DFT results

A neutral Au vacancy in BaCaMgAu2 (I-4m2) (25-atom cell, from the pure elements) was studied in DFT (LDA) (remark: doubtful: it includes the strain energy of another functional's geometry), where its formation energy equals 1.77 eV.
InRhO₃ perovskite was studied in DFT-HSE06, where its atomic volume equals 10.9 A^3/atom.
Within DFT-HSE06, the (11-20) surface of InGaAs2 (R-3m) (7.7 Å film) (remark: doubtful: it includes the strain energy of another functional's geometry) is found to have a surface energy per unit area of 0.32 J/m2.
Within DFT (LDA), a sheet of Pt2Se3Te (C2/m) (2 layers) (remark: doubtful: the gap is so narrow that the bands may be crossed or inverted) is found to have a computed band gap of 0.13 eV.
H2 S3 Se1 V2 (Pm) was studied in HSE06+BSE, where its median optical excitation energy equals 3.636 eV.
a (010)-oriented Cs1 F1 S2 Th1 surface (P2₁/m) (8.4 Å thick film) was studied in DFT-HSE06, where its computed Eg (direct) equals 3.465 eV.
Hf2 Mo3 Nb1 (R3̄m) was studied in DFT-HSE06, where its N(E) within ~0.4 eV of EF equals 0.509 states/eV per atom.
Within DFT-r2SCAN, a (112̄0)-oriented Ba1 Mg1 Pd1 Sr1 surface (R3m) (4.6 Å thick film) is found to have a mean nearest-neighbour (NN) spacing of 2.855 Å, a z_max − z_min of the slab's atomic positions of 3.450 Å and a minimum atomic pair distance r_min of 2.641 Å.
Within MS1, a neutral C interstitial in Ca6 Nb1 O8 (I4/mmm) (30-site supercell, all Δμ = 0 relative to the elemental phases) (remark: doubtful: it includes the strain energy of another functional's geometry) is found to have a formation energy of 1.07 eV.
Within DFT-r2SCAN, the (100) surface of TiNbO4 (Pmma) (3.9 Å film) is found to have a work function of 3.75 eV.
Within DFT-HSE06, a (100)-oriented film of Ba1 Cu1 F1 S1 (approximately 8 Å thick, with Br on the outermost F sites) is found to have an E_vac − E_VBM of 5.50 eV.
Within r2SCAN+SOC, Sc2ZrN3 (P-3m1) (remark: doubtful: it includes the strain energy of another functional's geometry) is found to have an E_form of -2.15 eV per atom.
Nb2 Re1 Se8 W1 (Cm) was studied in HSE06+D3(BJ) (remark: doubtful: it includes the strain energy of another functional's geometry), where its E_form equals -0.79 eV per atom.
A neutral N vacancy in Hf2N (Pnnm) (24-atom cell) was studied in DFT-r2SCAN, where its N(E) within ~0.4 eV of EF equals 0.458 states/eV per atom.
Within DFT-r2SCAN, a (010)-oriented Hg1 Mg1 Se2 surface (Cm) (6.4 Å thick film) is found to have a computed band gap of 1.91 eV.
Be1 Hg4 Mg1 S6 (Cm) was studied in PET-OMat-S (machine-learned potential), where its E_form equals -0.47 eV per atom.